Compound & System & Method & Remark & Average H–N ICOHP of added H bonded to 1 N [eV] & Mean ICOBI per H–N bond, added H with 1 N neighbours \\
\hline
GaN(10-10) (one NH2 per top Ga, one H per top N) after HCl adsorption of 2.0 nm⁻² & 0.99 nm² supercell & r2SCAN+rVV10 & from a provisional projection & -8.43 & 0.75 \\